First-principles data

According to DFT-r2SCAN, AlGaCu2S4 in I-4 (+3% strain along [110], no Poisson relaxation) has a CBM effective mass of 0.22 mₑ.

According to rVV10, C2N2S2Se in Pnma (under biaxial strain of +2.4% in the (001) plane) (remark: doubtful) has a CBM effective mass of 0.79 mₑ.

According to DFT-PBEsol, Pb3STe2 in Immm (remark: doubtful) has a CBM effective mass of 0.13 mₑ.

At the r²SCAN+D3(BJ) level, Ga3Se2S in P3m1 shows a CBM effective mass of 0.21 mₑ.

At the DFT (LDA) level, TaPb2ScO6 in P21/c shows a CBM effective mass of 0.33 mₑ.

According to r²SCAN+D3(BJ), PF3 in Ama2 (at 2 GPa) (remark: doubtful) has a CBM effective mass of 2.28 mₑ.

According to PBEsol+D3(BJ), Ga7InSe7S in P3m1 (under biaxial strain of +2% in the (0001) plane) has a CBM effective mass of 0.10 mₑ.

According to LAK, AgInSe2 in P42/m (-1% uniaxial strain along [100]) has a CBM effective mass of 0.42 mₑ.

According to DFT-r2SCAN, bismuth tungstate (Bi2WO6) in C2/m (-4.5% strain along [010], no Poisson relaxation) has a CBM effective mass of 1.46 mₑ.

According to DFT-r2SCAN, Cu2MgSiSSe3 in Cm has a CBM effective mass of 0.19 mₑ.

At the TPSS level, indium borate (InBO3) in R-3c (in the FeBO3 lattice) shows a CBM effective mass of 0.50 mₑ.

At the r²SCAN+rVV10 level, H2Ca2O3 in P-3m1 shows a CBM effective mass of 0.52 mₑ.

At the vdW-DF3-opt1 level, tetragonal WO3 in P4/ncc (+1.5% uniaxial strain along [001]) (remark: doubtful: the result may have an error that comes from the set-up or the analysis) shows a CBM effective mass of 0.29 mₑ. As measured, unstrained WO3 (P21/c) has an electron mass of 0.9 m_e (298 K, approximate value).

According to DFT-r2SCAN, Mg3SnSeTe3 in R3m has a CBM effective mass of 0.24 mₑ.

According to DFT-r2SCAN, BaPb5O6 in C2/m has a CBM effective mass of 0.28 mₑ.

At the DFT-PBEsol level, ZrAl4GeS10 in Amm2 (ε_biax = +1% in the (100) plane, all other strains zero) (remark: doubtful) shows a CBM effective mass of 0.39 mₑ.

According to r²SCAN+D3(BJ), C5H5ClIAs in P21/m (under 2 GPa pressure) (remark: doubtful) has a CBM effective mass of 1.43 mₑ.

According to DFT-HSE06, Ga2LaAg3O6 in C2/m (+2% strain along [100], no Poisson relaxation) has a CBM effective mass of 0.40 mₑ.

At the DFT-PBEsol level, Ag2HfWO6 in R3 shows a CBM effective mass of 1.03 mₑ.

At the AK13 level, Sn5GeN8 in R-3m shows a CBM effective mass of 0.12 mₑ.

According to HSE06+D3(BJ), LaH2Cl in R-3m has a CBM effective mass of 1.93 mₑ.

At the DFT (LDA) level, Au3NbS3Se in R3m shows a CBM effective mass of 0.21 mₑ.

According to r²SCAN+rVV10, In2O3 in Cmc21 (+1.5% biaxial strain in the (001) plane) has a CBM effective mass of 0.28 mₑ. In experiments on unstrained In2O3 (Ia-3), the electron mass is 0.3 m_e (crystalline).

At the DFT-r2SCAN level, PbCd3S2Te2 in R3m shows a CBM effective mass of 0.21 mₑ.

According to DFT-HSE06, PdCaO3 in P63mc (remark: doubtful) has a CBM effective mass of 2.89 mₑ.

According to DFT-PBEsol, Ca4HgSe5 in R-3m has a CBM effective mass of 0.63 mₑ.

At the DFT-r2SCAN level, lithium hexafluorogermanate (Li2GeF6) in P321 shows a CBM effective mass of 0.81 mₑ.

At the DFT-PBEsol level, Ga4Ag4S6TeSe in P1 shows a CBM effective mass of 0.11 mₑ.

At the SCAN level, wurtzite GaP in P63mc (+3.38% shear strain between [1-100] and [11-20]) shows a CBM effective mass of 0.33 mₑ. Measurements on GaP (F-43m) find an electron mass of 0.25 m_e (n-type, cyclotron mass, B along [100], pulsed-field cyclotron resonance).

At the DFT (LDA) level, bismuth trifluoride (BiF3) in P63/mmc (remark: doubtful) shows a CBM effective mass of 2.10 mₑ.

At the DFT-PBEsol level, Sb4N6Se in Pnnm (remark: doubtful: the gap is so narrow that the bands may be inverted) shows a CBM effective mass of 0.24 mₑ.

According to DFT-PBEsol, 3R-CuLaO2 (under biaxial strain of +3% in the (11-20) plane) has a CBM effective mass of 0.82 mₑ.